Simulation summary

At the r2SCAN meta-GGA level, triclinic Ti₁₃Mo₁₃Si₂C₂₄ (P1, triclinic) (intermediate pair) shows a shortest Si–Si distance of 2.955 Å.
At the SCAN+rVV10 level, a 2D form of orthorhombic SiTe (Cmc2₁, orthorhombic) (3-layer stack) shows an ionization potential of 4.66 eV.
According to r2SCAN+SOC, Ti3AuC (Cmcm) has a density of states within about 0.4 eV of the Fermi energy of 0.693 states/eV per atom.
According to SOGGA, Cd incorporated on the Mn sublattice in monoclinic V₃CrMn (C2/c, monoclinic) (on 1 of 6 sublattice sites) (remark: doubtful: it includes the strain energy of another functional's geometry) has a substitution energy E_sub of 2.87 eV.
According to r2SCAN meta-GGA, As incorporated on the Ge sublattice in hexagonal BaNi₂Ge (P6₃/mmc, hexagonal) (on 1 of 8 sublattice sites) has a density of states within about 0.4 eV of the Fermi energy of 0.666 states/eV per atom.
According to SevenNet-0 (machine-learned potential), the (100) facet of tetragonal Ca₄YSe₅ (I4/m, tetragonal) (film thickness 9.2 Å) has a specific surface energy of 0.48 J m⁻².
At the HSE06 hybrid DFT level, the (100) facet of tetragonal Hf₈Si (I4/mmm, tetragonal) (film thickness 9.3 Å) shows a density of states within about 0.2 eV of the Fermi energy of 0.658 states/eV per atom.
At the DFT-LDA level, a neutral H interstitial in GaAlN2 (P4/nmm) (32-atom cell, from the pure elements) (remark: doubtful: it includes the strain energy of another functional's geometry) shows a formation energy E_f of 2.33 eV.